{"compound": "TiO2(001) (anatase, hydroxylated, terminal OH at 4.7 nm⁻²)", "system": "surface Ti atom (bonded to 6 O; 1.5 Å below the adsorbate-free surface's top heavy atom) beside intact adsorbed MoO2Cl2, adsorbed at a surface density of 0.78 × 10¹⁴ per cm²", "method": "PBEsol ΔSCF on r²SCAN+rVV10 geometries", "remark": "its lab check passed, but had no case like this; the real surface's full reconstruction is left out; less sure for a transition metal in a compound", "titanium 2p3/2 core-electron binding energy shift (ΔCEBE) from the same level in the substrate [eV]": -0.13}
{"compound": "bare, unpassivated (100) TiN", "system": "Ti atom (in C9H21O3Ti; bonded to 3 O, and to N of the surface) of the adsorbed product of the step Ti(OiPr)4 → Ti(OiPr)3* + OiPr*, adsorbed at a surface density of 0.86 × 10¹⁴ per cm²", "method": "r²SCAN ΔSCF on r²SCAN+rVV10 geometries", "remark": "its lab check passed, but had no case like this; not fully relaxed in its magnetic state; the product may have lower forms; less sure for a transition metal in a compound", "titanium 2p3/2 core-electron binding energy shift (ΔCEBE) from the same level in the substrate [eV]": -0.02, "initial-state contribution to the Ti 2p3/2 core-level shift relative to the substrate peak [eV]": 0.05, "Ti 2p3/2 XPS shift due to final-state effects, measured from the substrate's own peak [eV]": -0.07}